r2SCAN+U predicts that Ge2MoO6 [C2/c] has an effective density of valence states at 300 K of 3.1e+20 per cm³, a distance to the next valence band of its spin of 0.12 eV and a distance to the valence top of the other spin of 1.65 eV.
r2SCAN meta-GGA predicts that trigonal Rh2Ir [P-3m1] has a plasma frequency of 9.46 eV, a rms Fermi velocity of 6.74 ×10⁵ m/s, a resistivity times mean free path of 3.89 ×10⁻¹⁶ Ω m², a lowest plasma frequency of 8.95 eV, a highest plasma frequency of 9.70 eV and a resistivity times mean free path along best axis of 3.62 ×10⁻¹⁶ Ω m².